DFT results

Within LAK on r2SCAN geometries, MgZnO₂(Pmc21):Sb_Mg 6.25%, 1.3×10²¹ cm⁻³ (ordered alloy host, neutral dopants in a periodic supercell, lattice fixed at undoped r2SCAN values, Cs site, without spin-orbit coupling) (remark: not checked against measurements; another form is close in energy, and other methods may prefer it) is found to have an EF − EC (undoped host with the same number of electrons in jellium) of 1.086 eV.
Within LAK on r2SCAN geometries, AlP (F-43m) with Ge on 3.12% of the Al sites (7.6×10²⁰ cm⁻³) (periodic array of neutral dopants, at the undoped r2SCAN lattice, no spin-orbit coupling) (remark: not checked against measurements; dopant states pin the Fermi level, so the carrier count is an estimate) is found to have a Fermi level position above the conduction band edge of the undoped host in the rigid-band approximation (RBA) at the same electron count of 0.137 eV and a DOS at the Fermi level in the rigid-band approximation (undoped host, same electron density) of 2.1e+21 per eV per cm³.
Cl-doped rutile GeO₂ (P42/mnm) with 3.12% of the O sites substituted (2.2×10²¹ cm⁻³) (regularly spaced neutral dopants, constrained to the pristine r2SCAN cell, no SO coupling) was studied in LAK on r2SCAN geometries (remark: not checked against measurements), where its EF − EC (undoped host with the same number of electrons in jellium) equals 1.550 eV.
Within DFT-r2SCAN, crystalline ZnSe (F-43m) containing 6.25 Al_Zn impurities per hundred Zn sites (1.4×10²¹ cm⁻³) (regularly spaced neutral dopants, constrained to the pristine r2SCAN cell, no SO coupling) (remark: not checked against measurements; the sampled k-points may miss some valleys) is found to have an EF − EC (undoped host with the same number of electrons in jellium) of 1.354 eV.
Zn₂SnO₄ (P₄₁₂₂) with Zr replacing 6.25% of the Zn atoms, i.e. 1.5×10²¹ Zr atoms per cm³ (neutral dopants periodically arranged on sites of symmetry 2 with 6-fold oxygen coordination, undoped lattice constants from r2SCAN, SOC omitted) was studied in HSE06 on r2SCAN geometries (remark: not checked against measurements; another form is close in energy, and other methods may prefer it), where its EF − EC (undoped host with the same number of electrons in jellium) equals 2.069 eV.
Within DFT-r2SCAN, S-substituted InSb (F-43m, 1.56% S occupancy on the Sb site, 2.3×10²⁰ cm⁻³) (neutral dopants in a periodic supercell, lattice constants fixed at the undoped r2SCAN+rVV10 values, without SOC) (remark: not checked against measurements; the sampled k-points may miss some valleys) is found to have an EF − EC (undoped host with the same number of electrons in jellium) of 0.841 eV.
Within LAK on r2SCAN geometries, Ge-substituted ZnO (P63mc, Zn-site dopant fraction 2.08%, dopant density 8.8×10²⁰ cm⁻³) (periodic doping, neutral charge state, lattice vectors held at pristine r2SCAN values, 3m symmetry at the dopant, SOC off) (remark: not checked against measurements) is found to have a Fermi level position above the conduction band edge of the undoped host in the rigid-band approximation (RBA) at the same electron count of 1.437 eV and a DOS at the Fermi level in the rigid-band approximation (undoped host, same electron density) of 2.6e+21 per eV per cm³.
InGaZnO4 (R3m) with Ta on 4% of the Ga sites (4.9×10²⁰ cm⁻³) (crystal with Ga and Zn in separate layers, periodic array of neutral dopants, at the undoped r2SCAN lattice, no spin-orbit coupling) was studied in LAK on r2SCAN geometries (remark: not checked against measurements), where its Fermi level position above the conduction band edge of the undoped host in the rigid-band approximation (RBA) at the same electron count equals 1.107 eV and its DOS at the Fermi level in the rigid-band approximation (undoped host, same electron density) equals 1.7e+21 per eV per cm³.
cubic SrTiO₃:Sb (Pm-3m) with Sb_Ti on 3.7% of Ti sites, 6.2×10²⁰ cm⁻³ (regularly spaced neutral dopants, constrained to the pristine r2SCAN cell, no SO coupling) was studied in TASK on r2SCAN geometries (remark: not checked against measurements; forms that distort the whole host were lower), where its height of the Fermi level above the conduction band bottom equals 0.099 eV.
Within TASK on r2SCAN geometries, Br-substituted InGaZnO₄ (R3m, 6.25% of the O sublattice, 3.1×10²¹ cm⁻³) (Ga and Zn in separate layers, periodic neutral dopants, site beside 1 Ga and 3 Zn, undoped r2SCAN lattice, site symmetry 3m, no SOC) (remark: not checked against measurements; the structure may be peculiar to so small a cell) is found to have an EF − EC (undoped host with the same number of electrons in jellium) of 1.933 eV.
Within DFT-r2SCAN, ZnSe (F-43m) with Cl on 3.12% of the Se sites (6.9×10²⁰ cm⁻³) (periodic array of neutral dopants, at the undoped r2SCAN lattice, no spin-orbit coupling) (remark: not checked against measurements; the sampled k-points may miss some valleys) is found to have an EF − EC (undoped host with the same number of electrons in jellium) of 1.167 eV.
Within HSE06 on r2SCAN geometries, Nb_Ti-doped cubic SrTiO₃ (Pm-3m) at 6.25% Ti-site occupancy (1.0×10^21 cm^-3) (regularly spaced neutral dopants, constrained to the pristine r2SCAN cell, no SO coupling) (remark: not checked against measurements; forms that distort the whole host were lower) is found to have an EF − EC (undoped host with the same number of electrons in jellium) of 0.178 eV.